Simulation summary

Task: estimate the r2SCAN shifted to the HSE06 gap result for tetragonal MgZn2MnS4 (space group I-42m).
Answer: refractive index at 589 nm (across c) 2.26 and refractive index at 589 nm (along c) 2.28

Task: estimate the r2SCAN+rVV10 shifted to the HSE06 gap result for orthorhombic Cs3TlO2 (space group Pmmn).
Answer: refractive index at 589 nm (along a) 1.49, refractive index at 589 nm (along b) 2.24 and refractive index at 589 nm (along c) 2.18